r2SCAN run on hexagonal Y₃MnGaS₇ [P6₃], (112̄0) surface plane, top layer Y, then YS₂ finished: filled surface states above valence top = 0.12 eV, tensile surface stress averaged over directions = 0.2 N/m
r2SCAN run on rhombohedral ZnZr(SO₄)₃ [R3c], (112̄0) surface plane, top layer 4 O, then S and S finished: filled surface states above valence top = 1.77 eV, tensile surface stress averaged over directions = 0.8 N/m